Task: estimate the harmonic transition-state theory on optB88-vdW//rev-vdW-DF2 result for bond scission CH3CH2OH* → CH2CH2OH* + H* on Mo(110) bearing 1.1 coadsorbed toluene per nm² (simulation cell of 1.75 nm² in the surface plane) (remark: the same calculation in rev-vdW-DF2 missed its lab check on clean surfaces' barriers).
Answer: log10 of the forward rate constant in s⁻¹ (200 °C) 4.9, log10 of the forward rate constant in s⁻¹ (300 °C) 6.2, log10 of the forward rate constant in s⁻¹ (400 °C) 7.0 and log10 of the backward rate constant in s⁻¹ (300 °C, per site at unit coverages) 1.9

Q: What does r²SCAN+rVV10 give for Br-covered W(110) at a coverage of 14.2 Br atoms/nm², starting from the clean surface (lateral cell area of 0.85 nm²) (remark: a rebuilt layer, which a real surface needn't reach)?
A: The mean Bader charge (added Br bonded to 1 W) is -0.46 e and the mean Br-W bond length (added Br bonded to 1 W) is 2.499 Å.

Q: What does r²SCAN (VASP) give for substitutional Be solute on the Ag site at a coherent (111) twin boundary in Ag (No. 225)?
A: The relaxation volume (far from the fault) is -12.5 Å³.

Task: estimate the RPBE ΔSCF on r²SCAN+rVV10 geometries result for a C atom (in C3H9Si; bonded to 3 H and Si; one of 3 alike) of the adsorbed product of the step SiHMe3 → SiMe3* + H* on clean (111) surface of platinum (at a coverage of 0.94/nm²) (remark: not checked against measurements; the program warned about the relaxation's electronic state; the product may have lower forms).
Answer: core-level C 1s binding-energy shift (relative to C bonded to 3 H and Si in gaseous SiHMe3, after adding the adsorbate-free surface's work function) -1.39 eV

Q: What does HSE06 on r²SCAN geometries give for a Ga atom (bonded to 3 O and 1 H; to 4 O without the defect; 1.85 Å from the defect) at an O vacancy holding one H (charge +1; as H on metal; the missing O was bonded to 2 Ga and 1 Zn; nearest metals Ga at 1.8 Å, Ga at 1.9 Å, Zn at 2.2 Å, Ga at 2.9 Å and Zn at 3.4 Å) in amorphous 1:3:2 indium-gallium-zinc oxide (remark: such values missed their lab check; a learned potential made the glass; the sign means little, as η is near 1)?
A: The quadrupole coupling C_Q of ⁷¹Ga is -40.4 MHz.

Task: estimate the rev-vdW-DF2 result for an ordered monolayer of the alcohol C10H5F17O (R-OH → RO* + ½ H2, R = 1H,1H,2H,2H-perfluorodecyl) on (110) face of bare tantalum (surface density 3.26 molecules per nm², 1 in each cell) (remark: this kind of calculation missed its lab check; such tilts were far too large).
Answer: tilt of the tails from the surface normal 34 degrees

Q: What does r²SCAN+rVV10 give for the reaction Ga-O + H2O → Ga-OH + H-O of one molecule with one Ga-O bond in InGaZnO4 glass (TS, representative 1.84 Å bond, attacked Ga with 4 O neighbours, leaving O with 2 Ga + 1 Zn neighbours at 115° and 122° to the bond) (remark: a learned potential made the glass; other bonds change too; the attacked bond doesn't fully break; a higher saddle may lie on the way)?
A: The imaginary wavenumber with the rest of the glass held still is 614 cm-1, the distance from the attacked Ga to the leaving O is 1.98 Å, the distance from the attacked Ga to the molecule's O is 2.26 Å, the distance from the molecule's O to the transferred H is 1.22 Å and the distance from the leaving O to the transferred H is 1.23 Å.

Task: estimate the HSE06 result for the C(O)–Ca(Zr) center in monoclinic ZrO2 (No. 14) (charge -1, spin 1/2, on the O site with 3 Zr at a mean 2.09 Å, about C1 symmetry, nucleus: O with 3 Zr at 2.04 to 2.16 Å, 2.74 Å from the atom with the most spin) (remark: the sign means little, as η is near 1).
Answer: quadrupole coupling eQVzz/h of ¹⁷O 0.53 MHz and field-gradient asymmetry η 0.93

Q: What does HSE06 give for Hf on Al's site next to interstitial H in wurtzite AlN (P63mc) (charge -1, spin 1/2, about C1 symmetry, nucleus: Al with 4 N at 1.87 to 1.90 Å, 5.38 Å from the atom with the most spin)?
A: The quadrupole coupling eQVzz/h of ²⁷Al is 2.51 MHz, the field-gradient asymmetry η is 0.83, the net spin on the atom (in its Voronoi cell) is 0.009 electrons, the net s spin on the atom (in its PAW sphere) is 0.003 electrons, the net p spin on the atom (in its PAW sphere) is 0.003 electrons and the net d spin on the atom (in its PAW sphere) is 0.001 electrons.

Q: What does RPBE give for nitrogen diffusion along the coincidence-site-lattice interface between iridium (111) and titanium-terminated TiN(111) (16:13 supercell match, relative rotation 13.9°, with the strain (0.8% and 0.8%) applied to TiN) (remark: the same calculation in r2SCAN missed its lab check; an idealized interface)?
A: The segregation energy from its most stable site in bulk Ir (negative if bound) is -2.42 eV.

Task: estimate the PBEsol on HSE06 geometries result for interstitial H (charge +1; 4.1 Å into the Ge from the interface; nearest its centre are H at 0.0 Å, Ge at 1.7 Å and Ge at 1.7 Å) in a stack of Ge(001) with an overlayer of GeO2 (remark: atoms' shifts narrowly missed their lab check; one small model of the interface).
Answer: initial-state Ge 2p binding-energy shift caused by the defect (mean over 2 atoms 1.7 Å from the defect's centre) 0.63 eV, initial-state Ge 2p binding-energy shift caused by the defect (one atom 3.1 Å from the defect's centre) 0.29 eV, initial-state Ge 2p binding-energy shift caused by the defect (mean over 3 atoms 3.2 Å from the defect's centre) 0.28 eV, initial-state Ge 2p binding-energy shift caused by the defect (one atom 3.3 Å from the defect's centre) 0.28 eV, initial-state Ge 2p binding-energy shift caused by the defect (one atom 3.4 Å from the defect's centre) 0.29 eV and initial-state Ge 2p binding-energy shift caused by the defect (mean over 3 atoms 4.0 Å from the defect's centre) 0.24 eV

Q: What does ωB97M-V/C-PCM//B3LYP-D4 give for the aqueous cleavage of the Si-O bond of SiF3-OSiH3 (a cluster model of SiO2) by F⁻ (6 further explicit waters, etchant at 1 mol/L, associative path) (remark: this method missed its lab check)?
A: The Gibbs energy barrier at 25 °C (largest rise from the reactants or any minimum reached first) is 29.7 kJ/mol and the log10 of the Eyring rate per bond in s⁻¹ (25 °C, 1 mol/L of etchant) is 7.6.

Q: What does r²SCAN+rVV10 give for In_n (n = 6) on bare rutile-phase TiO2(110) (prior to any reaction with the substrate) (remark: this method missed its lab check; a larger cell may hold a lower, longer shape; depends on the slab's thickness; the flat form isn't level)?
A: The energy of the heaped or upright form less the flat-lying form is 0.32 eV.

Task: estimate the r²SCAN on HSE06 geometries result for the point defect Sc(Al) in alpha-Al2O3 (charge +1, spin 1/2, about C1 symmetry, nucleus: Al with 6 O at 1.82 to 2.01 Å, 2.01 Å from the atom with the most spin) (remark: the isotropic part lacks core polarization).
Answer: isotropic ²⁷Al hyperfine coupling a -8.27 MHz and axial ²⁷Al hyperfine coupling b (A∥ = a + 2b) 0.51 MHz

Task: estimate the HSE06 result for C on O's site with added F near the interface of amorphous Al2O3 on amorphous InGaZnO4 (2.8 Å into the amorphous InGaZnO4 from interface 1) (remark: one site in one model; one charge is only metastable; includes a wider rearrangement of the stack; an unsure charge correction; this method missed its lab check).
Answer: transition level above valence band of amorphous InGaZnO4 (+5/+4) 3.95 eV

Q: What does optB88-vdW//rev-vdW-DF2 give for RhCl(CO)2* + Al* -> Rh(CO)2* + AlCl* on Rh (100) (remark: this method puts whole depositions too far uphill)?
A: The reaction energy (each species adsorbed separately) is -0.63 eV.

Q: What does r2SCAN give for antipolar orthorhombic (Pbca) ZrO2 with Y on 6.25% of the cation sites and Cl on 3.12% of the anion sites (stress-free, one quasi-random Zr30Y2O62Cl2 cell) (remark: not checked against measurements)?
A: The shortest edge of the pseudocubic cell is 5.099 Å, the middle edge of the pseudocubic cell is 5.142 Å and the longest edge of the pseudocubic cell is 5.312 Å.

Q: What does a mean-field microkinetic model on RPBE//rev-vdW-DF2 (worse than guessing on published processes) give for thermal ALD growth of ruthenium on the Ru(10-11) surface by sequential exposure to Ru(C6H6)(1,3-cyclohexadiene) and HCOOH (doses: 10 Pa for 2 s then 100 Pa for 10 s, with 5 s purges, chd: 1,3-cyclohexadiene) (remark: this model missed its lab check; the model has no sink for the precursor's carbon, so any that stays limits growth; no growth of Ru; that may be false, as this functional puts deposition too far uphill)?
A: The net Ru growth per cycle (100 °C) is 0.00 atoms/nm², the net Ru growth per cycle (200 °C) is 0.00 atoms/nm², the net Ru growth per cycle (300 °C) is 0.00 atoms/nm² and the net Ru growth per cycle (400 °C) is 0.00 atoms/nm².

Q: What does r2SCAN give for interstitial Fe in HfSiO4 (I41/amd) (in the lowest form on its migration path) (remark: not checked against measurements)?
A: The relaxation volume (charge +3, Fermi level at the valence band top) is 11.9 Å³ and the relaxation volume (charge +3, Fermi level at the conduction band bottom) is 23.8 Å³.

Q: What does r²SCAN with semicore states give for an O atom (bonded to 2 Ga and 1 Zn at 1.82 to 2.08 Å) in Ga-Zn-O in the amorphous phase (Ga:Zn at. ratio 5:1) (defect-free quenched configuration #7) (remark: such values missed their lab check; a learned potential made the glass)?
A: The quadrupole coupling C_Q of ¹⁷O is 5.96 MHz.

Task: estimate the DD-PBE0 on HSE06 geometries result for the point defect Cr(Mg) in B1 MgO (charge 0, spin 2, about D4h symmetry, nucleus: Cr with 6 O at 2.07 to 2.20 Å, part of the defect and with the most spin).
Answer: net spin on the atom (in its Voronoi cell) 3.678 electrons

Q: What does RPBE ΔSCF on r²SCAN+rVV10 geometries give for a surface Ti atom (bonded to 5 N, and to C of the adsorbate; level with the adsorbate-free surface's top heavy atom) beside the adsorbed product of the step CoCp(CO)2 → Co(C5H5)(CO)* + CO* on bare, unpassivated (100) TiN (at a coverage of 0.86/nm²) (remark: its lab check passed, but had no case like this; its calibration, in a metal, may not carry over; the product may have lower forms)?
A: The core-level Ti 2p3/2 binding energy (from the Fermi level, calibrated to one measured line) is 454.69 eV.

Q: What does HSE06 give for a silicon vacancy (V_Si) in the vicinity of the Si(001)-Al2O3 interface (site coordinated to 4 Si in the Si layer, 8.6 Å below its upper (001) interface with Al2O3 (interface 1)) (remark: one site in one model)?
A: The net spin moment (charge state -2) is 0.00 μB and the shortest distance across the vacancy, Si-Si (charge state -2) is 2.60 Å.

Q: What does r2SCAN give for a Si vacancy near the interface of nitrided SiO2 on the polar faces of 4H-SiC (3.8 Å into the 4H-SiC from interface 2, the C face, (000-1), of 4H-SiC against nitrided SiO2, at a site bonded to 4 C, Fermi level at the VBM of 4H-SiC, against Si) (remark: one site in one model; not checked against measurements)?
A: The formation energy (charge -1) is 8.45 eV, the formation energy (charge -2) is 10.48 eV, the formation energy (charge -3) is 12.93 eV and the formation energy (charge -4) is 15.96 eV.

Task: estimate the HSE06 result for Y on Ge's site in alpha-quartz GeO2 (P3121) (net spin 1 μB at charge 0 and 0 μB at charge -1) (remark: the same atoms are lower as another defect).
Answer: transition level above valence band (0/-1) 1.78 eV and transition level below conduction band (0/-1) 3.80 eV

Task: estimate the r2SCAN result for V migration by the vacancy mechanism in OsAl (Pm-3m) (starting from V on Os's site and a vacancy of Os, whose lowest pair has V moved to Al's site, rich limits set by the pure elements or spontaneous vacancies, ignoring other compounds) (remark: this method missed its lab check; an upper bound; diffusion in real samples may be far faster).
Answer: activation energy of diffusion with equilibrium vacancies (Os-rich) 3.69 eV and activation energy of diffusion with equilibrium vacancies (Al-rich) 2.80 eV

Task: estimate the DD-PBE0 on r²SCAN geometries result for interstitial Mn in organosilicate glass (SiCOH) with a CH3/Si ratio of 2/3 (averaged over cells with only the lowest-energy site of each counted) (remark: not checked against measurements; the glass is a bond-switching model).
Answer: transition level above valence band (+2/0) 5.51 eV

Task: estimate the r²SCAN+rVV10 result for a bilayer of H-WSTe (S-W-Te from the bottom) sliding from AbA BcB to AbA CaC stacking (sites labeled bottom to top, uppercase for anions and lowercase for cations) (remark: not checked against measurements; rough, as the gap is nearly or fully closed).
Answer: change in the electrostatic potential step (vacuum above minus below) 51.3 mV, switchable 2D polarization (half the magnitude of the change in the vertical dipole per area) 0.227 pC/m, interlayer binding energy (in AbA BcB stacking) 22.96 meV/Å², sliding barrier (out of AbA BcB stacking) 22.51 meV per unit cell, sliding barrier per area (out of AbA BcB stacking) 2.316 meV/Å² and sliding barrier (out of AbA CaC stacking) 8.80 meV per unit cell

Q: What does r²SCAN+rVV10 give for one He atom in amorphous Si40O70 (SiOₓ, x = 1.75) (at one cell's bottleneck, in a ring of 8 Si and 7 O atoms, centred 2.25 Å from the nearest atom of the undisturbed glass, closest contact He to O 2.35 Å) (remark: the glass is a bond-switching model)?
A: The length of the hop over the barrier is 4.3 Å, the largest net move of an atom of the glass in the hop over the barrier is 0.1 Å, the barrier of that single hop from its shallower side (at coarser settings) is 0.07 eV and the barrier of that single hop from its deeper side (at coarser settings) is 0.26 eV.

Task: estimate the PBEsol result for In at the Mo(110)/bcc Ta(110) coincidence interface (areal solute density 1/0.63 nm⁻², commensurate 9:8 surface cells, θ = 19.5°, ε(Ta) = 1.1%, 1.1%) (remark: the same calculation in r2SCAN missed its lab check; an idealized interface, with no sites tried inside the Ta; an atom of the conductor has entered the other material).
Answer: Rice-Wang change in the work of separation per solute atom (negative if embrittling) (solute on the Mo fracture surface) -2.83 eV

Task: estimate the r²SCAN ΔSCF result for a metal with a share of the trapped electrons at an O vacancy holding one H (charge -1; with two electrons trapped on metals) in amorphous 3:2:1 indium-gallium-zinc oxide (remark: not checked against measurements; a learned potential made the glass; without the cell's charged background, about 0.2 eV higher per unit of positive charge; most sites may ionize in a larger cell; some sites include a lasting rearrangement of the glass; most sites are probably less stable than at charge +1).
Answer: core-level Ga 2p binding-energy shift (relative to its element's mean in the defect-free film, mean over 18 sites where that is Ga) -0.44 eV, core-level Ga 2p binding-energy shift (relative to its element's mean in the defect-free film, lowest of 18 sites where that is Ga) -0.91 eV, core-level Ga 2p binding-energy shift (relative to its element's mean in the defect-free film, highest of 18 sites where that is Ga) 0.07 eV, core-level Ga 2p binding-energy shift (relative to its element's mean in the defect-free film, mean over the 13 sites where it's bonded to 3 O) -0.51 eV, core-level Ga 2p binding-energy shift (relative to its element's mean in the defect-free film, mean over the 3 sites where it's bonded to 4 O) -0.14 eV and core-level In 3d binding-energy shift (relative to its element's mean in the defect-free film, mean over 39 sites where that is In) -0.43 eV

Q: What does vdW-DF2 give for O2 adsorbed on the Cu(100)-c(2×2)-Cl adlayer surface (θ_Cl = 0.5 ML, 4-fold hollow sites) (coverage 0.99 × 10¹⁴ cm⁻², molecular state) (remark: not checked against measurements)?
A: The adsorption energy (negative if bound) is -0.13 eV.